Calculated properties

With LDA, we obtain for the monoclinic P21/c phase of HfO2 with 6.25 cat.% La, a compensating O-vacancy site fraction of 1.56% and an uncompensated one of 3.12% (stress-free, one quasi-random Hf30La2O61 cell) (remark: not checked against measurements) a relative energy with respect to the ferroelectric Pca2_1 phase of -18.8 meV per formula unit.
Calculations on tetragonal Hf0.25Zr0.75O2:Ge (P42/nmc, Ge at 3.12% of cations) (stress-free, one quasi-random Zr24Hf7GeO64 cell) with LDA (remark: the same calculation in r2SCAN+rVV10 missed its lab check) yield a relative energy with respect to the ferroelectric Pca2_1 phase of -4.2 meV per formula unit.
With LDA, we obtain for Tm-substituted m-phase HfO2 (P21/c) with a Tm cation fraction of 12.5% and a compensating O-vacancy fraction of 3.12% (stress-free, one quasi-random Hf28Tm4O62 cell) (remark: not checked against measurements) a relative energy with respect to the ferroelectric Pca2_1 phase of -23.4 meV per formula unit.
Calculations on (Al, Cl)-codoped Hf0.5Zr0.5O2 in the antipolar Pbca structure (6.25% cation and 3.12% anion substitution, respectively) (stress-free, one quasi-random Hf15Zr15Al2O62Cl2 cell) with LDA (remark: not checked against measurements) yield a relative energy with respect to the ferroelectric Pca2_1 phase of 2.8 meV per formula unit.
Calculations on orthorhombic antipolar Hf0.5Zr0.5O2 (space group No. 61, Pbca) containing terbium on 6.25% of its cation sites and charge-balancing oxygen vacancies on 1.56% of its O sites (stress-free, one quasi-random Hf15Zr15Tb2O63 cell) with PBEsol (remark: not checked against measurements) yield a relative energy with respect to the ferroelectric Pca2_1 phase of -9.8 meV per formula unit.
With PBEsol, we obtain for antipolar orthorhombic (Pbca) ZrO2 with N on 3.12% of the anion sites and Cl on 3.12% of the anion sites (stress-free, Zr32O60N2Cl2 cell) (remark: not checked against measurements) a relative energy with respect to the ferroelectric Pca2_1 phase of -11.5 meV per formula unit.
Calculations on non-polar orthorhombic (Pbcn) HfO2 with Y on 6.25% of the cation sites and compensating vacancies on 1.56% of the O sites, with the dopants filling adjacent cation planes in turn, normal to the polar phase's c axis (stress-free, Hf30Y2O63 cell) with PBEsol (remark: not checked against measurements) yield a relative energy with respect to the ferroelectric Pca2_1 phase of 77.4 meV per formula unit.
Calculations on t-phase HfO2 (space group P42/nmc) with 3.12 cation% Ba and 6.25 cation% Ta (stress-free, one quasi-random Hf29Ta2BaO64 cell) with r²SCAN (remark: the same calculation in r2SCAN+rVV10 missed its lab check; the tetragonal cell is distorted, and is tetragonal only on average) yield a relative energy with respect to the ferroelectric Pca2_1 phase of 46.2 meV per formula unit.
Calculations on tetragonal (P42/nmc) ZrO2 with La on 6.25% of the cation sites, Sc on 6.25% of the cation sites and compensating vacancies on 3.12% of the O sites (stress-free, one quasi-random Zr28La2Sc2O62 cell) with LDA (remark: the same calculation in r2SCAN+rVV10 missed its lab check; a more distorted form of the stress-free polar phase is lower; the tetragonal cell is distorted, and is tetragonal only on average) yield a relative energy with respect to the ferroelectric Pca2_1 phase of -39.2 meV per formula unit.
With r²SCAN+rVV10, we obtain for antipolar orthorhombic (Pbca) ZrO2 with N on 1.56% of the anion sites and Cl on 1.56% of the anion sites (stress-free, Zr32O62NCl cell) (remark: not checked against measurements) a relative energy with respect to the ferroelectric Pca2_1 phase of -14.2 meV per formula unit.
Calculations on monoclinic (P21/c) Hf0.25Zr0.75O2 with Ca on 6.25% of the cation sites and compensating vacancies on 3.12% of the O sites (stress-free, one quasi-random Zr23Hf7Ca2O62 cell) with PBEsol (remark: not checked against measurements) yield a relative energy with respect to the ferroelectric Pca2_1 phase of -42.2 meV per formula unit.
With PBEsol, we obtain for orthorhombic antipolar HfO2 (space group No. 61, Pbca) containing holmium on 6.25% of its cation sites and charge-balancing oxygen vacancies on 1.56% of its O sites (stress-free, one quasi-random Hf30Ho2O63 cell) (remark: not checked against measurements) a relative energy with respect to the ferroelectric Pca2_1 phase of -11.0 meV per formula unit.